{"formula": "clean GaN(0001)-2×2 with Ga adatoms", "case": "band of the wag of H bonded to two Ga (one mode per cell) at the reacting site after the step H2O(g) → OH* + H* (at an adatom and the nearest rest atom (bare Ga and bare Ga)), 1.0 nm² cell", "xc": "PBEsol", "remark": "the product may have lower forms", "harmonic wavenumber [cm-1]": 560}